DFT results

Within transition-state theory on HSE06-D3(BJ)//r²SCAN+rVV10 (no better than guessing on published processes), the initial uptake of tricarbonyl(trimethylenemethane)ruthenium after the inhibitor trimethoxy(propyl)silane (100 Pa; a full layer wherever it stays) on amorphous WO3 with 4.1 OH per nm² (a model of tungsten's native oxide) versus amorphous SiO2 with 4.1 OH per nm² (precursor at 10 Pa) (remark: r2SCAN+rVV10 missed its lab check on sticking probabilities; first steps on ideal surfaces, not a film's selectivity; one patch of a glass that a learned potential made; the limits are for a further step that takes 1 s or no time; the reference surface relaxed to a lower form; the slab has a lower form; this approach missed its lab check on selectivity; uptake on oxidised W is rough) is found to have a lower limit of log10 of the uptake rate on oxidised W over that on SiO2 (250 °C) of -5.2, a lower limit of log10 of the uptake rate on oxidised W over that on SiO2 (350 °C) of -4.2, a upper limit of log10 of the uptake rate on oxidised W over that on SiO2 (250 °C) of -2.9 and a upper limit of log10 of the uptake rate on oxidised W over that on SiO2 (350 °C) of -0.2. Within ωB97M-V/SMD//B3LYP-D4 with 12 explicit outer waters, Pt(NH₂OH)(H₂O)₃²⁺ (aq) (square planar, singlet, ligand bound by 1 amine N, protonated at O on N; ligand, in any protonation state: hydroxylamine) is found to have a total intrinsic atomic orbital charge on the outer waters of 0.66 e. Within optB88-vdW//r²SCAN+rVV10, the reaction Mo(NtBu)2(NMe2)2 → Mo(NtBu)(NMe2)2* + NtBu* (Mo(NtBu)2(NMe2)2 = bis(tert-butylimido)bis(dimethylamido)molybdenum) on bare W(110) (1.48 nm² cell) (remark: not checked against measurements; other bonds change too) is found to have a reaction energy (from the separated reactants to the adsorbed products) of -6.00 eV. SiI2 adsorbed on Si-terminated TiSi(210) (axes b < c < a) was studied in RPBE//rev-vdW-DF2 (remark: the same calculation in rev-vdW-DF2 missed its lab check on binding energies; a bond is so stretched that an adsorbate may be little more than its pieces), where its harmonic free energy of adsorption at 10 Pa (200 °C) equals -0.39 eV, its harmonic free energy of adsorption at 10 Pa (300 °C) equals -0.12 eV and its harmonic free energy of adsorption at 10 Pa (400 °C) equals 0.14 eV. Within B2GP-PLYP-D3(BJ)//ωB97X-D3(BJ), the gas-phase ion-pair formation e⁻ + Hacac → acac⁺ (rearranged) + H⁻ + e⁻ (parent molecule: acetylacetone (enol), acac: the neutral radical of the acetylacetonato ligand) (remark: not checked against measurements) is found to have a thermochemical threshold energy at 0 K of 11.86 eV. Within r²SCAN on HSE06 geometries, an O–H defect pair (Oᵢ–Hᵢ) in monoclinic HfO₂ (charge 0, spin 1/2, about C1 symmetry, nucleus: Hf with 8 O at 2.04 to 2.30 Å, 2.18 Å from the atom with the most spin) (remark: this charge is never the stable one; the isotropic part lacks core polarization) is found to have an isotropic ¹⁷⁷Hf hyperfine coupling a of -22.1 MHz and an axial ¹⁷⁷Hf hyperfine coupling b (A∥ = a + 2b) of -0.86 MHz. Within HSE06 ΔSCF on r²SCAN+rVV10 geometries, a surface N atom (bonded to H and Al, and to Mo of the adsorbate; level with the adsorbate-free surface's top heavy atom) beside the adsorbed product of the step N-H* + MoO2Cl2 → N-MoO2Cl* + HCl on AlN(10-10), with one NH2 on each top Al and one H on each top N (coverage 1.08 per nm²) (remark: its lab check passed, but had no case like this; the product may have lower forms) is found to have a core-level N 1s binding energy (from the vacuum level of the adsorbate-free surface, calibrated to one measured line) of 401.38 eV and a core-level N 1s binding-energy shift (relative to the substrate's own line) of 0.44 eV. Within r²SCAN+rVV10, Pca2₁ Hf₀.₅Zr₀.₅O₂ ((001) film, equibiaxial strain +3%, one SQS realization, cell contents Hf₁₆Zr₁₆O₆₄) is found to have a volume per cation site of 34.97 Å³, a mean polar displacement of the anions from their fluorite sites of 0.246 Å and a mean in-plane stress (positive if tensile) of 11.6 GPa. YCu2Si2 in I4/mmm was studied in HSE06 (remark: not checked against measurements), where its product ρλ of resistivity and mean free path (constant mean free path, along a) equals 17.3 ×10⁻¹⁶ Ω m², its product ρλ of resistivity and mean free path (constant mean free path, along c) equals 15.0 ×10⁻¹⁶ Ω m² and its product ρλ of resistivity and mean free path (constant mean free path, averaged over directions) equals 16.5 ×10⁻¹⁶ Ω m². Within r²SCAN+rVV10, antipolar orthorhombic (Pbca) Hf0.5Zr0.5O2 with uncompensated vacancies on 1.56% of the O sites (stress-free, one quasi-random Hf16Zr16O63 cell) is found to have an effective coordination number of Hf of 6.9, a mean bond length of Hf of 2.135 Å, an effective coordination number of Zr of 6.6, a mean bond length of Zr of 2.145 Å, an effective coordination number of O of 3.4 and a mean bond length of O of 2.138 Å. An Al dopant on a Si site (Al_Si) in 4H-SiC in P6₃mc (site 2b, first coordination shell 4 × C, average site–C distance 1.89 Å) was studied in r²SCAN with HSE06 band edges (remark: a further charge may be stable; this method missed its lab check), where its highest stable charge equals 0.00 e and its lowest stable charge equals -1 e. C₂H₅ adsorbate on the (101) surface of α-cristobalite SiO₂ with a single silanol coverage of 4.9 per nm² (molecularly adsorbed at 0.61 per nm²) was studied in rev-vdW-DF2//r²SCAN+rVV10 (remark: the same calculation in r2SCAN+rVV10 missed its lab check), where its adsorption energy (negative if bound) equals -0.36 eV.